DFT results

the reaction Mo(NH)(CO)* → Mo(NH)* + CO* on Mo/N-terminated β-Mo2N(001)
functional: rev-vdW-DF2
remark: an earlier saddle may be higher
breaking Mo-O bond distance at the TS: 2.72 angstrom
magnitude of the imaginary frequency at the transition state in the rigid-slab approximation: 38 cm^-1
Q_ads^TS (Bader, net): -1.30 e
zero-point energy correction to the forward activation energy: -0.05 eV

MoOBr* → MoBr* + O* on Mo(321)
functional: rev-vdW-DF2
remark: the barrier may be far too high, as the path may not begin at the reactant's lowest pose
breaking Mo-O bond distance at the TS: 2.58 angstrom
magnitude of the imaginary frequency at the transition state in the rigid-slab approximation: 96 cm^-1
Q_ads^TS (Bader, net): -1.32 e
zero-point energy correction to the forward activation energy: -0.02 eV

the reaction MoO2Cl2* → MoOCl2* + O* on Si-terminated tetragonal MoSi2(112)
functional: rev-vdW-DF2
breaking Mo-O bond distance at the TS: 2.59 angstrom
magnitude of the imaginary frequency at the transition state in the rigid-slab approximation: 193 cm^-1
Q_ads^TS (Bader, net): -3.10 e
zero-point energy correction to the forward activation energy: -0.03 eV